Computed values

Task: estimate the DFT-r2SCAN result for Be<sub>6</sub>Cu<sub>7</sub> in R-3m, No. 166.
Answer: magnetic moment 0.00 μB per atom